orthorhombic TaWN₂ (space group Cmc2₁); BEEF-vdW; calculated E_gap 0.00 eV
LuBi3O6 (space group R-3); DFT (PBEsol); calculated widest DOS gap near the Fermi level E_F 2.113 eV; calculated E_gap (HOMO-LUMO) 2.113 eV
rhombohedral Sn₂Te₃ (space group R-3m), two-dimensional (2D) nanosheet, 2-layer slab; rVV10; calculated E_gap 0.00 eV
D022 niobium trialuminide (100) surface, 7.6 Å thick film; DFT (PBEsol); work function 4.42 eV
rhombohedral Zr₆AlO (11-20) surface (space group R-3), 4.2 Å thick film; DFT (PBEsol); N(E) within ~0.2 eV of E_F 1.331 states/eV per atom
CeTeCl (space group P4/nmm), (100) surface, 6.6 Å film; DFT (PBEsol); work function 4.32 eV
Y4InSe3 (space group I4/mmm); DFT (PBEsol); elastic stiffness constant C33 185.9 GPa; elastic stiffness constant C44 25.14 GPa; ν_H 0.265; longitudinal sound velocity v_l (polycrystalline) 4.649 km/s; polycrystalline transverse sound velocity 2.630 km/s; Debye characteristic temperature from elastic data 299.8 K
tetragonal Cs₂SnBr₄I₂ (100) surface (space group I4/mmm), 4.0 Å thick film; DFT (PBEsol); VBM depth below vacuum 6.23 eV
orthorhombic Mg₂FeGa₃ (010) surface (space group Cmcm), 8.5 Å thick film; hybrid DFT (HSE06) (remark: doubtful); DOS spin polarization near E_F 4.22 %
orthorhombic Sr₃InAlSi₂ (space group Imm2); DFT (PBEsol); Debye characteristic temperature from elastic data 304.8 K
trigonal Ac₂PH₂Br (space group P-3m1), neutral P-site vacancy (V(P)), 24-atom supercell, referenced to the pure elements; MS1 (remark: doubtful: it includes the strain energy of another functional's geometry); defect formation enthalpy ΔH_f 4.30 eV
Zr3TiSb2As2 (space group P3m1), Ta substituting for Zr (site 2 of 3), 1 in 12; PET-MAD-S 1.6 (machine-learned potential); ΔE_sub 2.07 eV
trigonal BaSn₂Te₃ (10-10) surface (space group P-3m1), 15.9 Å thick film; hybrid DFT (HSE06); VBM depth below vacuum 4.69 eV
KNbO3 (space group Amm2), Ir substituting for Nb, 1 in 6; PET-OMat-S (machine-learned potential); ΔE_sub 7.62 eV
tetragonal ScFeSi (100) surface (space group P4/nmm), 5.8 Å thick film; PET-OMat-S (machine-learned potential); surface energy per unit area 1.91 J m-2
Cu3V2O8 (space group P-1), Ge substituting for V, 1 in 4; PBEsol+DMFT; max. long-lived d moment (PM state) 0.846 Bohr magnetons; largest unscreened (instantaneous) d-shell local moment 0.950 Bohr magnetons
tetragonal indium phosphide (InP) (space group P4₂/mnm), (001) slab, 18.7 Å thick film; r2SCAN+D3(BJ); VBM depth below vacuum 5.33 eV [observed: InP (F-43m): ionisation energy = 5.7 eV (photoemission threshold)]
orthorhombic RhCoNi₄Al₆ (space group Pmm2), neutral Ni-site vacancy (V(Ni)) (site 2 of 4), 24 atoms per supercell; HSEsol; N(E) within ~0.4 eV of E_F 0.215 states/eV per atom; DOS spin polarization near E_F 16.76 %; cell spin magnetic moment 3.903 Bohr magnetons; largest on-site spin moment 1.455 Bohr magnetons
monoclinic Ag₃Zn₃Al₂ (010) surface (space group C2/m), 9.1 Å thick film; MACE-MPA-0 (machine-learned potential); surface energy per unit area 0.66 J m-2
orthorhombic HfV₂P (100) surface (space group Cmcm), 5.0 Å thick film; DFT (r2SCAN); average nearest-neighbor distance 2.432 Å; distance between the top and bottom atomic planes of the slab 3.608 Å; minimum atomic pair distance r_min 2.331 Å
trigonal Hf₂CuZn₆ (space group P-3m1), neutral antisite Zn on the Hf sublattice (Zn(Hf)), 27 atoms per supercell; DFT (r2SCAN); N(E) within ~0.4 eV of E_F 0.496 states/eV per atom
trigonal ordered In₀.₅Ga₀.₅P (11-20) surface (space group P3m1), 8.0 Å thick film; DFT (r2SCAN); average nearest-neighbor distance 2.379 Å; distance between the top and bottom atomic planes of the slab 6.662 Å; minimum atomic pair distance r_min 2.300 Å
PtTe, (101) surface slab, roughly 14 Å in thickness, outermost Te sites occupied by Se; SOGGA; CBM depth below vacuum 4.98 eV
PdNiF2 (space group R-3m), (11-20) surface, 8.6 Å film; DFT (PBEsol); net spin moment 0.46 μB/atom
orthorhombic H₂HgNBr (space group Pmma); MACE-MPA-0+D3(BJ) (machine-learned potential); mean atomic volume 17.0 Å³ per atom
tetragonal SrPd₂P₄ (100) surface (space group I4/mmm), 10.3 Å thick film; DFT (LDA); calculated E_gap 0.00 eV
orthorhombic Ru₂AgCu₃ (110) surface (space group Amm2), 4.4 Å thick film; DFT (r2SCAN); surface energy per unit area 1.32 J m-2
WAlO4 (space group Cmmm), Si substituting for O (next to 1 Al and 2 W), 25% Si; optB88-vdW; N(E) within ~0.4 eV of E_F 0.315 states/eV per atom
rhombohedral ordered In₀.₇₅Al₀.₂₅As (space group R-3m), Sn atom occupying an In lattice site (Sn(In)) (site 2 of 2), site fraction 1/12; DFT (r2SCAN); ΔE_sub 0.12 eV
trigonal TiP₂O₆F₂ (space group P-3); r2SCANh; calculated widest DOS gap near the Fermi level E_F 4.582 eV; calculated E_gap (HOMO-LUMO) 4.582 eV
CaTi2Ir2 (space group I4/mmm); hybrid DFT (HSE06) (remark: doubtful: it includes the strain energy of another functional's geometry); E_form -0.79 eV atom⁻¹
Au₅Ag, (10-10) surface slab, thickness ≈ 9 Å, indexed as {11-20} in the underlying hexagonal cell, Ni substituted for the outermost Au; optPBE-vdW; work function 4.89 eV